First-principles data

Calculations on one CH4 molecule in a-SiO2 with PBE0-D3(BJ) on r2SCAN+rVV10 geometries (remark: not checked against measurements; a learned potential made the glass) yield a median permeation activation energy E_P (5 cells, maximum along the most favorable pathway through the glass, measured from the free gas) of 1.45 eV and a median of E_TS − E_min for diffusion over 5 cells (TS: highest point of the easiest path through the glass, min: lowest-energy site) of 1.77 eV.

Calculations on one Xe atom in OSG network (SiCOH) of composition Si27C18O45H54 with 1.5 silicon atoms per CH3 group (diffusion bottleneck in a single cell, its center 2.39 Å from the closest atom of the guest-free glass, closest contact d(Xe–H) = 2.91 Å) with PBE0-D3(BJ) on r2SCAN+rVV10 geometries (remark: not checked against measurements; the glass is a bond-switching model) yield an overall permeation barrier along the optimal minimum-energy path (MEP) through the glass, referenced to the isolated gas species of 0.39 eV and a percolation barrier for diffusion through the glass, measured from the deepest site of 0.64 eV.